Computed values

| crystal | case | theory | remark | peak absorption cross section at the oxygen K edge (1st peak out of 3) [Mb] | σ_peak (O K-edge, 2nd of 3 peaks) [Mb] | O K-edge XAS peak height (absolute cross section, 3rd of 3 peaks) [Mb] |
|---|---|---|---|---|---|---|
| a-InGaZnO₄ at a low density of 5.53 g/cm³ | O atom (neighbours Zn at 2.00 Å (which has 4 O), Zn at 2.00 Å (4 O), Zn at 2.06 Å (4 O), Zn at 2.15 Å (4 O), Zn at 2.31 Å (4 O)), quenched sample no. 4, free of defects, convolved with a 1 eV broadening function, energies calibrated on the observed peak of ZnO | r2SCAN with a full core hole | not checked against measurements; a learned potential made the glass | 1.36 | 1.00 | 0.69 |